Relaxed structures from a DFT study of these cases:
- tricarbonyl(trimethylenemethane)ruthenium adsorbed on a full inhibitor layer of bis(dimethylamino)dimethylsilane (bound by SiMe2(NMe2)2 + H* → SiC4H12N* + C2H7N; 2.0 per nm²) on amorphous MoO3 with 4.1 OH per nm² (a model of molybdenum's native oxide)
- the reaction O-H* + Ru(tmm)(CO)3 → O-Ru(CO)3(tmm·H)* (Ru(tmm)(CO)3 = tricarbonyl(trimethylenemethane)ruthenium) at a full inhibitor layer of bis(dimethylamino)dimethylsilane (bound by SiMe2(NMe2)2 + H* → SiC4H12N* + C2H7N; 2.0 per nm²) on amorphous MoO3 with 4.1 OH per nm² (a model of molybdenum's native oxide)
- the reaction [C4H12NSi]* + Ru(tmm)(CO)3 → [C4H12NSi]Ru(tmm)(CO)2* + CO (Ru(tmm)(CO)3 = tricarbonyl(trimethylenemethane)ruthenium) at a full inhibitor layer of bis(dimethylamino)dimethylsilane (bound by SiMe2(NMe2)2 + H* → SiC4H12N* + C2H7N; 2.0 per nm²) on amorphous MoO3 with 4.1 OH per nm² (a model of molybdenum's native oxide)
- the reaction Ru(tmm)(CO)3 → Ru(tmm)(CO)2* + CO (Ru(tmm)(CO)3 = tricarbonyl(trimethylenemethane)ruthenium) at a full inhibitor layer of bis(dimethylamino)dimethylsilane (bound by SiMe2(NMe2)2 + H* → SiC4H12N* + C2H7N; 2.0 per nm²) on amorphous MoO3 with 4.1 OH per nm² (a model of molybdenum's native oxide)
- tricarbonyl(trimethylenemethane)ruthenium adsorbed on a full inhibitor layer of bis(dimethylamino)dimethylsilane (bound by SiMe2(NMe2)2 + H* → SiC4H12N* + C2H7N; 2.0 per nm²), less one molecule per cell, on amorphous MoO3 with 4.1 OH per nm² (a model of molybdenum's native oxide)
- the reaction O-H* + Ru(tmm)(CO)3 → O-Ru(CO)3(tmm·H)* (Ru(tmm)(CO)3 = tricarbonyl(trimethylenemethane)ruthenium) at a full inhibitor layer of bis(dimethylamino)dimethylsilane (bound by SiMe2(NMe2)2 + H* → SiC4H12N* + C2H7N; 2.0 per nm²), less one molecule per cell, on amorphous MoO3 with 4.1 OH per nm² (a model of molybdenum's native oxide)
- the reaction [C4H12NSi]* + Ru(tmm)(CO)3 → [C4H12NSi]Ru(tmm)(CO)2* + CO (Ru(tmm)(CO)3 = tricarbonyl(trimethylenemethane)ruthenium) at a full inhibitor layer of bis(dimethylamino)dimethylsilane (bound by SiMe2(NMe2)2 + H* → SiC4H12N* + C2H7N; 2.0 per nm²), less one molecule per cell, on amorphous MoO3 with 4.1 OH per nm² (a model of molybdenum's native oxide)
- the reaction Ru(tmm)(CO)3 → Ru(tmm)(CO)2* + CO (Ru(tmm)(CO)3 = tricarbonyl(trimethylenemethane)ruthenium) at a full inhibitor layer of bis(dimethylamino)dimethylsilane (bound by SiMe2(NMe2)2 + H* → SiC4H12N* + C2H7N; 2.0 per nm²), less one molecule per cell, on amorphous MoO3 with 4.1 OH per nm² (a model of molybdenum's native oxide)

They can include metastable forms and reference structures, such as a clean host or a free molecule. Learned potentials proposed many of the starting structures, and made any amorphous part.

A slab (C19H45Mo24N3O78RuSi3), relaxed in r2SCAN+rVV10 with the first 43 atoms held:
173
Lattice="13 0 0 -6.5 11.2583 0 0 0 32.5" pbc="T T F"
O -2.151 4.494 6
O -0.95 9.185 7.229
O 8.567 1.091 7.396
Mo -2.117 4.834 7.626
O -1.539 6.527 7.747
O 6.435 5.624 7.984
O 9.152 5.327 8.115
O -0.499 4.087 8.322
O 10.257 3.019 8.43
O 5.813 8.746 8.506
O 2.169 2.164 8.592
O 3.189 4.625 8.637
Mo -1.074 8.255 8.609
O 0.763 7.199 8.722
Mo 8.963 1.84 8.828
O 2.924 8.847 8.979
O 7.749 3.328 9.081
Mo 7.602 5.463 9.164
O -2.623 8.65 9.317
O 4.824 2.537 9.488
Mo 2.947 3.269 9.6
O 0.022 9.267 9.84
O 9.829 0.616 9.915
O -0.38 1.605 9.937
O 7.693 7.056 9.885
Mo 1.635 8.255 9.87
Mo -0.291 3.282 9.985
O -5.095 9.765 10.029
O 7.378 1.193 10.089
Mo 6.277 8.704 10.109
O -2.503 11.09 10.23
Mo 6.331 2.698 10.397
O 1.331 3.843 10.587
O 6.424 4.612 10.554
O -1.199 6.78 10.633
O 5.244 7.024 10.683
O 5.21 9.742 10.908
Mo -3.538 9.984 10.949
O 9.081 5.018 10.977
O -1.529 3.874 11.064
O 2.178 7.141 11.236
O 3.85 4.557 11.278
O 2.118 9.838 11.312
O 3.031 2.056 11.45
Mo 9.026 0.254 11.619
O 9.068 2.444 11.696
Mo 4.9 5.764 11.888
O -2.714 8.588 11.968
O 5.981 2.445 12.059
Mo 9.653 4.035 12.288
Mo -1.518 7.226 12.257
O -4.085 10.906 12.35
O 7.213 8.282 12.356
O 10.321 0.2 12.666
O 7.533 0.502 12.845
O 0.154 7.713 12.779
O -2.157 5.745 12.936
Mo 2.726 1.704 13.13
O 0.854 2.102 13.053
O 6.089 5.09 13.083
O 3.914 6.686 13.077
Mo 1.954 7.074 13.211
O 11.055 3.11 13.521
O 4.579 0.729 13.589
O 8.548 4.387 13.586
O 3.354 3.065 13.893
O 1.51 5.591 13.868
Mo 6.286 1.165 13.978
Mo 7.146 8.376 14.091
Mo -0.544 2.313 14.283
O -1.893 8.024 14.398
O 2.195 8.216 14.471
O 5.77 9.352 14.588
O 6.588 2.846 14.654
O 7.027 6.732 14.772
O -4.379 9.039 14.821
O 2.151 0.729 14.877
O 11.972 0.766 14.942
Mo 6.738 4.735 14.894
H -2.248 10.761 14.89
H 2.878 9.515 14.98
O 6.578 0.235 15.346
O 3.343 10.329 15.342
O -0.014 3.266 15.569
O 5.31 4.917 15.744
O -2.457 10.406 15.777
Mo -2.559 8.339 15.953
O 7.989 4.784 16.206
Mo 4.922 10.381 16.246
O -3.461 6.883 16.367
Mo -4.338 11.059 16.41
H 2.14 6.153 16.505
O -6.063 10.658 16.645
O -1.126 8.245 17.03
H 1.405 9.834 17.035
O 4.894 8.951 17.126
H 2.589 7.731 17.178
C 2.231 6.735 17.43
O -3.759 9.356 17.387
O 11.01 0.356 17.509
H 0.325 4.884 17.515
O 2.509 0.951 17.59
Mo 8.371 5.857 17.843
H -4.451 8.784 17.803
H 6.255 2.444 18.018
H 4.498 4.091 17.974
H 2.995 6.252 18.051
N 0.967 6.794 18.146
C 1.052 9.722 18.06
H -0.804 2.903 18.261
O 7.748 7.405 18.253
Si 0.028 8.199 18.293
H 0.456 10.607 18.294
C 0.431 5.474 18.433
H 0.513 1.802 18.64
H 3.454 2.831 18.652
O 7.139 4.78 18.711
O -3.215 5.568 18.727
H 1.919 9.702 18.725
H 5.224 1.252 18.848
C 4.116 3.658 18.907
H -0.547 5.54 18.911
C 5.917 2.081 18.996
C -0.455 2.165 18.987
Si 11.269 0.841 19.123
H 9.376 2.387 19.147
H 1.101 4.925 19.107
H 6.645 9.294 19.41
H 8.823 0.743 19.485
H 3.55 4.409 19.452
H 6.778 1.723 19.558
H 5.026 6.492 19.599
H -5.703 10.941 19.564
C 9.619 1.463 19.678
N 5.23 3.157 19.75
H 3.049 0.747 19.817
C -1.028 8.221 19.813
H -1.655 9.117 19.799
H -1.69 7.355 19.864
H -0.32 2.66 19.951
C 6.607 10.218 20
H 4.213 8.914 20.09
N 5.259 10.759 20.056
Si 6.34 4.494 20.157
H 1.978 2.902 20.451
C 5.404 6.05 20.524
H 9.642 1.679 20.748
H -0.418 8.248 20.719
C 4.32 9.838 20.673
H 3.338 10.297 20.784
C 3.308 0.61 20.86
H 6.084 6.776 20.978
H 6.963 9.99 21.013
H 8.562 4.673 21.117
H -2.828 10.886 21.14
H 4.57 5.901 21.211
H 7.971 3.026 21.312
C 7.68 4.074 21.361
C 2.27 2.715 21.477
Ru 4.475 2.321 21.743
H 4.673 9.56 21.674
C 2.632 1.385 21.85
C 6.033 1.342 22.111
H 1.828 3.363 22.225
O 6.934 0.671 22.379
H 7.39 4.295 22.388
C 12.156 1.17 22.501
C 4.818 3.753 22.905
O 12.596 0.325 23.107
C 3.192 1.273 23.168
H 3.578 0.313 23.487
O 4.948 4.563 23.718
H 2.795 1.902 23.956

A slab (C18H45Mo24N3O77RuSi3), relaxed in r2SCAN+rVV10 with the first 43 atoms held:
171
Lattice="13 0 0 -6.5 11.2583 0 0 0 32.5" pbc="T T F"
O -2.151 4.494 6
O -0.95 9.185 7.229
O 8.567 1.091 7.396
Mo -2.117 4.834 7.626
O -1.539 6.527 7.747
O 6.435 5.624 7.984
O 9.152 5.327 8.115
O -0.499 4.087 8.322
O 10.257 3.019 8.43
O 5.813 8.746 8.506
O 2.169 2.164 8.592
O 3.189 4.625 8.637
Mo -1.074 8.255 8.609
O 0.763 7.199 8.722
Mo 8.963 1.84 8.828
O 2.924 8.847 8.979
O 7.749 3.328 9.081
Mo 7.602 5.463 9.164
O -2.623 8.65 9.317
O 4.824 2.537 9.488
Mo 2.947 3.269 9.6
O 0.022 9.267 9.84
O 9.829 0.616 9.915
O -0.38 1.605 9.937
O 7.693 7.056 9.885
Mo 1.635 8.255 9.87
Mo -0.291 3.282 9.985
O -5.095 9.765 10.029
O 7.378 1.193 10.089
Mo 6.277 8.704 10.109
O -2.503 11.09 10.23
Mo 6.331 2.698 10.397
O 1.331 3.843 10.587
O 6.424 4.612 10.554
O -1.199 6.78 10.633
O 5.244 7.024 10.683
O 5.21 9.742 10.908
Mo -3.538 9.984 10.949
O 9.081 5.018 10.977
O -1.529 3.874 11.064
O 2.178 7.141 11.236
O 3.85 4.557 11.278
O 2.118 9.838 11.312
O 3.032 2.057 11.452
Mo 9.027 0.254 11.619
O 9.07 2.444 11.696
Mo 4.899 5.764 11.889
O -2.717 8.586 11.965
O 5.982 2.446 12.06
Mo 9.653 4.035 12.289
Mo -1.52 7.225 12.257
O 7.215 8.287 12.356
O -4.083 10.906 12.351
O 10.323 0.199 12.666
O 7.536 0.504 12.848
O 0.153 7.713 12.778
O -2.159 5.745 12.937
Mo 2.727 1.705 13.132
O 0.853 2.097 13.052
O 6.089 5.093 13.084
O 3.912 6.685 13.078
Mo 1.953 7.073 13.21
O 11.054 3.111 13.519
O 4.578 0.734 13.594
O 8.546 4.385 13.586
O 3.349 3.069 13.893
O 1.506 5.591 13.868
Mo 6.288 1.168 13.981
Mo 7.147 8.381 14.091
Mo -0.545 2.311 14.28
O -1.896 8.033 14.391
O 2.193 8.216 14.471
O 5.765 9.349 14.588
O 6.588 2.847 14.657
O 7.035 6.736 14.77
O -4.381 9.049 14.823
O 2.151 0.737 14.885
O 11.969 0.764 14.94
Mo 6.744 4.738 14.894
H -2.251 10.775 14.893
H 2.875 9.517 14.98
O 6.581 0.236 15.347
O 3.339 10.331 15.341
O -0.014 3.263 15.566
O 5.318 4.923 15.748
O -2.457 10.415 15.78
Mo -2.555 8.35 15.949
O 7.998 4.788 16.202
Mo 4.92 10.379 16.246
O -3.455 6.893 16.364
Mo -4.343 11.061 16.415
H 2.16 6.127 16.468
O -6.067 10.651 16.641
O -1.114 8.249 17.016
O 4.887 8.949 17.125
H 1.432 9.815 17.055
H 2.605 7.699 17.155
C 2.243 6.702 17.398
O -3.752 9.362 17.39
O 11.007 0.356 17.507
H 0.349 4.845 17.461
O 2.489 0.948 17.605
Mo 8.37 5.872 17.834
H -4.444 8.79 17.806
H 4.5 4.071 17.941
H 6.323 2.473 17.988
H 3.001 6.214 18.022
N 0.973 6.757 18.101
C 1.073 9.685 18.077
O 7.745 7.42 18.238
H -0.968 2.999 18.288
Si 0.041 8.162 18.276
H 0.479 10.568 18.325
C 0.436 5.435 18.38
H 0.418 1.942 18.518
H 3.504 2.755 18.584
O 7.13 4.8 18.696
O -3.223 5.581 18.728
H 1.937 9.648 18.746
H 5.311 1.244 18.786
H -0.551 5.5 18.839
C 4.126 3.605 18.861
C 5.978 2.089 18.956
C -0.535 2.248 18.953
Si 11.262 0.859 19.117
H 1.095 4.888 19.067
H 9.305 2.325 19.164
H 3.52 4.32 19.412
H 8.823 0.655 19.479
H 6.837 1.747 19.53
H 4.963 6.469 19.515
H 6.808 9.435 19.452
H -5.651 11.126 19.554
C 9.586 1.406 19.684
N 5.249 3.136 19.711
H 3.31 0.487 19.779
H -1.651 7.266 19.848
C -1.018 8.154 19.793
H -1.677 9.025 19.769
H -0.343 2.712 19.922
C 6.71 10.372 20.016
Si 6.308 4.511 20.127
H 4.404 8.916 20.121
N 5.33 10.823 20.061
H 2.024 2.542 20.289
C 5.321 6.044 20.456
H -0.413 8.206 20.701
C 4.447 9.854 20.689
C 3.552 0.416 20.834
H 9.592 1.604 20.758
H 3.436 10.251 20.781
H 5.971 6.789 20.924
H 7.087 10.2 21.031
H 4.471 5.883 21.118
H 8.454 4.873 21.186
H -2.495 10.747 21.164
C 2.289 2.424 21.332
H 8.053 3.161 21.261
C 7.64 4.163 21.363
Ru 4.51 2.265 21.691
H 4.805 9.619 21.697
C 2.766 1.153 21.77
H 1.754 3.051 22.036
C 6.136 1.449 22.152
H 7.296 4.286 22.389
O 7.075 0.867 22.488
C 4.68 3.756 22.816
C 3.287 1.144 23.11
H 3.754 0.239 23.48
O 4.714 4.595 23.609
H 2.801 1.757 23.859

A slab (C15H34Mo24N2O78RuSi2), relaxed in r2SCAN+rVV10 with the first 43 atoms held:
156
Lattice="13 0 0 -6.5 11.2583 0 0 0 30" pbc="T T F"
O -2.151 4.494 6
O -0.95 9.185 7.229
O 8.567 1.091 7.396
Mo -2.117 4.834 7.626
O -1.539 6.527 7.747
O 6.435 5.624 7.984
O 9.152 5.327 8.115
O -0.499 4.087 8.322
O 10.257 3.019 8.43
O 5.813 8.746 8.506
O 2.169 2.164 8.592
O 3.189 4.625 8.637
Mo -1.074 8.255 8.609
O 0.763 7.199 8.722
Mo 8.963 1.84 8.828
O 2.924 8.847 8.979
O 7.749 3.328 9.081
Mo 7.602 5.463 9.164
O -2.623 8.65 9.317
O 4.824 2.537 9.488
Mo 2.947 3.269 9.6
O 0.022 9.267 9.84
O 9.829 0.616 9.915
O -0.38 1.605 9.937
O 7.693 7.056 9.885
Mo 1.635 8.255 9.87
Mo -0.291 3.282 9.985
O -5.095 9.765 10.029
O 7.378 1.193 10.089
Mo 6.277 8.704 10.109
O -2.503 11.09 10.23
Mo 6.331 2.698 10.397
O 1.331 3.843 10.587
O 6.424 4.612 10.554
O -1.199 6.78 10.633
O 5.244 7.024 10.683
O 5.21 9.742 10.908
Mo -3.538 9.984 10.949
O 9.081 5.018 10.977
O -1.529 3.874 11.064
O 2.178 7.141 11.236
O 3.85 4.557 11.278
O 2.118 9.838 11.312
O 3.037 2.053 11.45
Mo 9.012 0.256 11.619
O 9.059 2.457 11.714
Mo 4.905 5.76 11.885
O -2.699 8.597 11.99
O 5.967 2.435 12.052
Mo 9.661 4.044 12.288
Mo -1.5 7.235 12.257
O 7.191 8.262 12.337
O -4.089 10.9 12.35
O 10.306 0.213 12.668
O 7.523 0.505 12.841
O 0.168 7.737 12.768
O -2.138 5.757 12.947
O 0.858 2.072 13.046
Mo 2.757 1.715 13.135
O 6.11 5.08 13.057
O 3.921 6.681 13.08
Mo 1.968 7.087 13.216
O 11.096 3.114 13.496
O 4.551 0.747 13.613
O 8.602 4.419 13.621
O 3.335 3.11 13.87
O 1.497 5.618 13.884
Mo 6.281 1.167 13.987
Mo 7.14 8.373 14.07
Mo -0.523 2.312 14.268
O -1.828 8.008 14.459
O 2.217 8.24 14.464
O 6.576 2.843 14.626
O 5.813 9.402 14.582
O 6.966 6.742 14.772
O -4.349 8.995 14.766
O 2.168 0.785 14.92
O 11.997 0.775 14.94
Mo 6.688 4.758 14.902
H 2.911 9.543 14.978
H -2.255 10.753 14.967
O 6.562 0.206 15.333
O 3.378 10.36 15.329
O 0.044 3.294 15.537
O 5.237 4.891 15.71
O -2.496 10.382 15.839
Mo -2.643 8.283 15.943
H -0.787 4.676 16.099
O 7.901 4.725 16.219
Mo 4.944 10.427 16.249
O -3.558 6.817 16.267
O 10.037 3.093 16.422
O -1.44 5.341 16.418
Mo -4.325 11.113 16.446
O -6.058 10.739 16.675
Mo 9.828 4.73 16.811
H 1.904 7.457 16.925
H 1.626 10.037 16.988
O 4.948 8.973 17.098
O 2.549 4.212 17.223
O -1.346 8.236 17.182
O -3.923 9.297 17.371
O 11.028 0.38 17.528
O 6.664 2.056 17.623
H -4.716 8.819 17.639
O 2.576 0.953 17.654
C 3.4 4.064 17.97
C 1.857 7.509 18.021
C 1.617 9.911 18.077
C 5.943 2.73 18.206
H 0.474 2.019 18.281
H 5.242 6.533 18.295
H -0.852 3.17 18.372
H 6.869 5.676 18.406
H 1.451 6.566 18.389
H 2.885 7.61 18.387
H 2.651 9.984 18.43
O 9.661 4.8 18.494
N 1.057 8.634 18.486
H 1.053 10.741 18.501
H -1.323 10.836 18.606
Si -0.62 8.471 18.711
C 5.871 5.813 18.805
H 9.265 2.209 18.93
C -0.388 2.321 18.877
Si 11.359 0.976 19.093
H -0.737 6.039 19.12
Ru 4.823 3.869 19.247
C -1.364 10.042 19.355
H 7.063 9.684 19.484
H 0.998 0.142 19.633
H -2.415 9.891 19.608
C 9.724 1.591 19.704
C -1.05 6.938 19.653
H -2.13 6.863 19.795
H -0.027 2.661 19.851
H 9.024 0.793 19.953
H 4.75 8.973 20.048
C -6.115 10.607 20.058
N 5.479 10.964 20.054
C 3.975 2.467 20.226
C 5.644 5.535 20.188
H 3.61 6.297 20.15
H -0.845 10.388 20.252
H 7.42 4.301 20.355
H 9.868 2.213 20.59
C 4.274 5.571 20.602
H -0.575 6.944 20.637
C 4.651 9.91 20.615
H 3.6 10.195 20.617
C 6.411 4.451 20.721
O 3.456 1.642 20.828
H -5.77 10.424 21.083
H 4.028 5.262 21.611
H 6.211 4.12 21.733
H 4.947 9.704 21.65

A slab (C15H34Mo24N2O78RuSi2), relaxed in r2SCAN+rVV10 with the first 43 atoms held:
156
Lattice="13 0 0 -6.5 11.2583 0 0 0 30" pbc="T T F"
O -2.151 4.494 6
O -0.95 9.185 7.229
O 8.567 1.091 7.396
Mo -2.117 4.834 7.626
O -1.539 6.527 7.747
O 6.435 5.624 7.984
O 9.152 5.327 8.115
O -0.499 4.087 8.322
O 10.257 3.019 8.43
O 5.813 8.746 8.506
O 2.169 2.164 8.592
O 3.189 4.625 8.637
Mo -1.074 8.255 8.609
O 0.763 7.199 8.722
Mo 8.963 1.84 8.828
O 2.924 8.847 8.979
O 7.749 3.328 9.081
Mo 7.602 5.463 9.164
O -2.623 8.65 9.317
O 4.824 2.537 9.488
Mo 2.947 3.269 9.6
O 0.022 9.267 9.84
O 9.829 0.616 9.915
O -0.38 1.605 9.937
O 7.693 7.056 9.885
Mo 1.635 8.255 9.87
Mo -0.291 3.282 9.985
O -5.095 9.765 10.029
O 7.378 1.193 10.089
Mo 6.277 8.704 10.109
O -2.503 11.09 10.23
Mo 6.331 2.698 10.397
O 1.331 3.843 10.587
O 6.424 4.612 10.554
O -1.199 6.78 10.633
O 5.244 7.024 10.683
O 5.21 9.742 10.908
Mo -3.538 9.984 10.949
O 9.081 5.018 10.977
O -1.529 3.874 11.064
O 2.178 7.141 11.236
O 3.85 4.557 11.278
O 2.118 9.838 11.312
O 3.039 2.054 11.445
Mo 9.022 0.252 11.624
O 9.072 2.453 11.715
Mo 4.908 5.758 11.889
O -2.714 8.585 11.967
O 5.974 2.443 12.055
Mo 9.665 4.045 12.287
Mo -1.509 7.231 12.257
O 7.196 8.293 12.354
O -4.079 10.901 12.353
O 10.318 0.196 12.671
O 7.535 0.516 12.848
O 0.161 7.726 12.771
O -2.137 5.744 12.935
O 0.841 2.048 13.013
Mo 2.742 1.706 13.125
O 6.099 5.079 13.079
O 3.917 6.677 13.079
Mo 1.962 7.083 13.213
O 11.102 3.096 13.501
O 4.564 0.763 13.617
O 8.609 4.415 13.626
O 3.305 3.099 13.877
O 1.498 5.615 13.893
Mo 6.291 1.188 13.99
Mo 7.129 8.389 14.088
Mo -0.524 2.271 14.257
O -1.882 8.042 14.396
O 2.206 8.243 14.452
O 6.582 2.862 14.64
O 5.749 9.352 14.597
O 7.016 6.739 14.766
O -4.396 9.06 14.807
O 11.986 0.738 14.934
O 2.133 0.756 14.876
Mo 6.711 4.777 14.923
H -2.254 10.782 14.923
H 2.859 9.534 15.021
O 6.582 0.24 15.345
O 3.32 10.338 15.405
O 0.069 3.254 15.519
H -0.81 4.705 15.809
O 5.275 4.921 15.755
O -2.479 10.416 15.803
Mo -2.581 8.329 15.938
O -1.481 5.389 16.031
O 7.954 4.739 16.226
O -3.533 6.904 16.306
Mo 4.921 10.396 16.268
O 10.103 3.107 16.442
Mo -4.343 11.089 16.409
H 2.312 6.43 16.647
Mo 9.891 4.766 16.724
O -6.06 10.674 16.655
O -1.18 8.237 17.05
O 4.929 8.963 17.147
H 2.44 8.076 17.286
H 5.163 1.475 17.433
O -3.81 9.349 17.4
O 11.051 0.373 17.53
H 1.16 10.039 17.459
O 2.517 0.976 17.585
C 2.263 7.037 17.559
H 0.762 4.866 17.653
H -4.551 8.841 17.75
H 6.923 1.724 17.913
C 5.886 2.017 18.032
H 3.453 3.126 18.1
H -0.51 2.811 18.18
H 3.082 6.719 18.215
N 0.981 6.884 18.226
C 5.588 3.357 18.429
O 9.943 4.941 18.408
Si -0.138 8.146 18.405
C 0.689 9.801 18.416
C 0.683 5.499 18.544
H -0.054 10.579 18.613
C 4.211 3.624 18.692
H 0.668 1.683 18.84
H -0.325 5.394 18.947
C -0.311 2.131 19.012
Si 11.309 0.908 19.129
H 9.601 2.615 19.053
H 3.947 4.59 19.106
H 1.447 9.848 19.202
H 8.848 1.04 19.344
H 7.557 3.678 19.294
H 1.392 5.111 19.288
C 6.507 3.932 19.361
H 6.446 9.216 19.53
C 9.697 1.675 19.6
H -1.915 6.957 19.65
H -5.775 10.811 19.569
H 6.279 4.904 19.782
C -1.309 7.852 19.808
H -0.262 2.72 19.932
H -1.991 8.703 19.893
C 6.491 10.177 20.065
N 5.191 10.82 20.103
C 3.94 0.855 20.239
Ru 5.223 2.269 20.171
H 4.009 9.06 20.193
O -3.291 11.234 20.31
H 9.654 1.897 20.668
C 4.177 9.998 20.741
H -0.778 7.744 20.756
H 3.231 10.534 20.808
C 6.556 1.23 21.061
H 6.854 9.98 21.08
O 7.32 0.575 21.611
C 4.604 3.212 21.712
H 4.488 9.74 21.76
O 4.229 3.82 22.606

A slab (C8H28Mo24N2O75Si2), relaxed in r2SCAN+rVV10 with the first 43 atoms held:
139
Lattice="13 0 0 -6.5 11.2583 0 0 0 30" pbc="T T F"
O -2.151 4.494 6
O -0.95 9.185 7.229
O 8.567 1.091 7.396
Mo -2.117 4.834 7.626
O -1.539 6.527 7.747
O 6.435 5.624 7.984
O 9.152 5.327 8.115
O -0.499 4.087 8.322
O 10.257 3.019 8.43
O 5.813 8.746 8.506
O 2.169 2.164 8.592
O 3.189 4.625 8.637
Mo -1.074 8.255 8.609
O 0.763 7.199 8.722
Mo 8.963 1.84 8.828
O 2.924 8.847 8.979
O 7.749 3.328 9.081
Mo 7.602 5.463 9.164
O -2.623 8.65 9.317
O 4.824 2.537 9.488
Mo 2.947 3.269 9.6
O 0.022 9.267 9.84
O 9.829 0.616 9.915
O -0.38 1.605 9.937
O 7.693 7.056 9.885
Mo 1.635 8.255 9.87
Mo -0.291 3.282 9.985
O -5.095 9.765 10.029
O 7.378 1.193 10.089
Mo 6.277 8.704 10.109
O -2.503 11.09 10.23
Mo 6.331 2.698 10.397
O 1.331 3.843 10.587
O 6.424 4.612 10.554
O -1.199 6.78 10.633
O 5.244 7.024 10.683
O 5.21 9.742 10.908
Mo -3.538 9.984 10.949
O 9.081 5.018 10.977
O -1.529 3.874 11.064
O 2.178 7.141 11.236
O 3.85 4.557 11.278
O 2.118 9.838 11.312
O 3.037 2.052 11.45
Mo 9.02 0.253 11.624
O 9.068 2.453 11.713
Mo 4.908 5.759 11.89
O -2.72 8.579 11.963
O 5.972 2.443 12.055
Mo 9.669 4.043 12.283
Mo -1.51 7.231 12.257
O 7.2 8.291 12.35
O -4.075 10.897 12.357
O 10.317 0.199 12.672
O 7.534 0.514 12.849
O 0.161 7.73 12.766
O -2.134 5.743 12.934
O 0.841 2.027 13.019
Mo 2.748 1.707 13.133
O 6.103 5.085 13.078
O 3.914 6.677 13.078
Mo 1.959 7.085 13.209
O 11.102 3.088 13.491
O 4.564 0.773 13.624
O 8.615 4.417 13.623
O 3.295 3.113 13.871
O 1.493 5.617 13.888
Mo 6.295 1.195 13.991
Mo 7.14 8.391 14.084
Mo -0.525 2.267 14.256
O -1.877 8.051 14.386
O 2.205 8.246 14.449
O 6.599 2.869 14.628
O 5.763 9.356 14.594
O 7.027 6.74 14.768
O -4.386 9.062 14.797
O 2.153 0.777 14.91
Mo 6.732 4.784 14.918
H -2.246 10.786 14.943
O 11.987 0.74 14.952
H 2.879 9.524 15
O 6.582 0.255 15.352
O 3.339 10.326 15.394
O 0.077 3.263 15.501
H -0.8 4.723 15.753
O 5.302 4.909 15.762
O -2.474 10.411 15.817
Mo -2.566 8.328 15.935
O -1.477 5.403 15.969
O 7.978 4.732 16.22
O -3.524 6.907 16.295
Mo 4.93 10.392 16.272
O 10.147 3.106 16.415
Mo -4.333 11.093 16.433
H 2.256 6.205 16.469
Mo 9.916 4.763 16.697
O -6.057 10.676 16.662
O -1.154 8.215 17.035
H 2.559 7.824 17.122
O 4.946 8.952 17.14
H 1.322 9.86 17.191
C 2.295 6.803 17.387
O -3.81 9.329 17.397
O 11.022 0.353 17.541
O 2.518 0.947 17.64
H 0.674 4.738 17.602
H -4.558 8.806 17.709
H 3.098 6.397 18.014
N 1.027 6.756 18.098
C 0.925 9.682 18.192
H -0.809 2.962 18.327
Si -0.006 8.084 18.297
O 10.004 4.944 18.378
H 0.26 10.518 18.423
C 0.661 5.402 18.473
H 0.506 1.831 18.62
H -0.336 5.369 18.911
H 1.757 9.69 18.9
C -0.446 2.194 19.011
Si 11.258 0.886 19.14
H 9.404 2.455 19.131
H 1.374 4.998 19.203
H 8.795 0.826 19.422
H 6.665 9.384 19.432
H -5.7 11.031 19.616
C 9.601 1.521 19.661
H -1.753 7.028 19.689
C -1.093 7.893 19.787
H -1.726 8.778 19.889
H -0.266 2.659 19.983
C 6.615 10.298 20.041
H 4.257 8.954 20.094
N 5.263 10.823 20.099
H 9.577 1.732 20.733
H -0.509 7.779 20.702
C 4.327 9.878 20.682
H 3.332 10.318 20.753
H 6.969 10.046 21.047
H 4.646 9.607 21.695
